* cubic Zr₃Ga (Pm3̄m, cubic): r²SCAN L* value 80, a* -1, CIELAB yellow-blue coordinate b* -2, metric chroma C*_ab 2
* tetragonal Hf₂PtAl₂ (P4/mbm, tetragonal): r²SCAN L* value 76, a* 1, CIELAB yellow-blue coordinate b* -1, metric chroma C*_ab 1